Hf₂TaRu(110) surface (P4/mmm, tetragonal), 4.5 Å thick by MS1 (remark: doubtful: it includes the strain energy of another functional's geometry) → surface energy σ 1.95 J/m^2
wolframite-type scandium orthoniobate(110) surface, 3.7 Å thick by LDA (remark: doubtful: it includes the strain energy of another functional's geometry) → surface energy σ 1.39 J/m^2
HfCrSi(010) surface (Pnma, orthorhombic), 6.8 Å thick by optB86b-vdW (remark: doubtful: it includes the strain energy of another functional's geometry) → surface energy σ 2.74 J/m^2
calcium aluminum silicon nitride (CaAlSiN₃) (P2₁, monoclinic), (100) facet, 14.7 Å thick by PET-OMAD-S (machine-learned potential) → surface energy σ 1.51 J/m^2
In2MnZr2S6 (C2/m), (010) surface, 5.4 Å film by r2SCAN+rVV10 (remark: not the ground state; doubtful: it includes the strain energy of another functional's geometry) → surface energy σ 1.19 J/m^2
LaBrI₂(110) surface (P2₁/m, monoclinic), 11.6 Å thick by r²SCAN → surface energy σ 0.25 J/m^2
Ru₂Co₂CuAl₅(101) surface (P4/mmm, tetragonal), 11.6 Å thick by r2SCAN+rVV10 (remark: doubtful: it includes the strain energy of another functional's geometry) → surface energy σ 2.78 J/m^2
TiTaW₂(110) surface (F-43m, cubic), 6.7 Å thick by GGA-PBEsol → surface energy σ 2.86 J/m^2
PdAu3 (P63/mmc), (10-10) surface, 9.8 Å film by PET-OMAD-S (machine-learned potential) → surface energy σ 1.11 J/m^2
Y₂ScRh₃(010) surface (Cmmm, orthorhombic), 14.1 Å thick by vdW-DF3-opt1 (remark: doubtful: it includes the strain energy of another functional's geometry) → surface energy σ 1.40 J/m^2
Sc₂CoSiGe(010) surface (C2/m, monoclinic), 7.9 Å thick by HSE06 (remark: doubtful: it includes the strain energy of another functional's geometry) → surface energy σ 2.11 J/m^2
RuZn₃(100) surface (I4/mmm, tetragonal), 9.3 Å thick by BEEF-vdW (remark: doubtful: it includes the strain energy of another functional's geometry) → surface energy σ 1.60 J/m^2